Simulation summary

- Cs2AmBr5 (Pnma): r²SCAN+rVV10 nearest neighbours (Am–Br) 2.79 Å, nearest neighbours (Cs–Br) 3.56 Å
- YbNiAl (P-62m): r2SCAN meta-GGA states at the Fermi level per eV per atom of its element (Yb 5d) 0.58, states at the Fermi level per eV per atom of its element (Yb 4f) 1.32, states at the Fermi level per eV per atom of its element (Ni 3d) 0.58, states at the Fermi level per eV per atom of its element (Al 3p) 0.63
- MgBeS2 (I-42d): r2SCAN meta-GGA electron density of states mass 0.41 m_e, effective density of conduction states at 300 K 6.7e+18 per cm³, distance to the next conduction band 1.13 eV, hole mass 1.1 m_e, hole density of states mass 1.5 m_e, effective density of valence states at 300 K 4.8e+19 per cm³
- Tl3Cu2PdBr8 (P-3m1): HSE06 hybrid DFT calculated band gap 0.00 eV
- Hf2Cu3Ga (Fmmm): r2SCAN meta-GGA absorption of a small sphere in water (400 to 700 nm) 18 μm²/μm³, absorption of a small sphere in water (700 to 1350 nm) 6.9 μm²/μm³
- Fe2CrCl8 (Cm): r²SCAN+U+rVV10 field gradient Vzz (Cr) 0.59 ×10²¹ V/m², field gradient's asymmetry (Cr) 0.30, quadrupole coupling size (Cr) 2.15 MHz, highest NQR line (Cr) 1.09 MHz
- ScPd5Cu2 (Pbam): r2SCAN meta-GGA unscreened plasma energy of free electrons 4.11 eV, least unscreened plasma energy over polarisations 3.30 eV, plasmonic quality −ε1/ε2 at 633 nm 0.30, sunlight absorbed by an opaque piece 37 %, daylight through a 10 nm film 23 %, width of hyperbolic range 0.00 eV
- Y3AsP2 (P-3m1): r2SCAN meta-GGA resistivity times mean free path along worst axis 100 ×10⁻¹⁶ Ω m²
- FeCoAlGe (P4mm): HSE06 hybrid DFT calculated band gap 0.00 eV
- Sc8Ag (I4/mmm): r2SCAN meta-GGA permittivity at 633 nm (ε1) -1.7, permittivity at 633 nm (ε2) 14
- Sc8C3P2 (C2/m): r2SCAN meta-GGA field gradient Vzz (P) -2.60 ×10²¹ V/m², field gradient's asymmetry (P) 0.23
- Ca2Zn3 (Immm): r2SCAN meta-GGA nearest neighbours (Zn–Zn) 2.60 Å, nearest neighbours (Ca–Zn) 3.16 Å